We ran r2SCAN+rVV10 on a shorted capacitor of polar (Pca21) Hf0.5Zr0.5O2 (111) between Pt(111) electrodes (6 cation planes thick, ordered alloy, fcc Pt strained to fit the film, abrupt single-domain model, polarization counted from cubic fluorite, with W in place of all the outermost cations and 1 O added for each outermost cation at its top interface, polarized toward the top interface, at the interface that the polarization points away from) (remark: not checked against measurements; an electrode reconstructed; the film became distorted at an interface) and found that its interfacial O–Pt contact density (O in the film, Pt in the electrode) is 6.6 per nm², its shortest distance from a film oxygen atom to an electrode platinum atom is 2.02 Å, its interatomic distance averaged over O(film)···Pt(electrode) contacts is 2.13 Å, its interfacial Hf–Pt contact density (Hf in the film, Pt in the electrode) is 13.3 per nm², its shortest distance from a film hafnium atom to an electrode platinum atom is 3.04 Å and its interatomic distance averaged over Hf(film)···Pt(electrode) contacts is 3.45 Å.